antipolar o-HfO₂ (001) film (Pbca, freestanding, 6 cation layers thick), orientation indexed to a 10.0 × 5.2 × 5.0 Å cell, clean slab, 1 substitutional La at Hf sites with 1 interstitial H in each 52 Å² lateral cell, dopants one cation layer below the surface; LDA on r2SCAN+rVV10 geometries (remark: not checked against measurements; includes a move of the H to the surface); solution energy relative to hexagonal La₂O₃, H₂O and monoclinic HfO₂ -0.826 eV per La; vacuum-level step change ΔΔE_vac (doped minus undoped, dopant side minus opposite side) -0.94 eV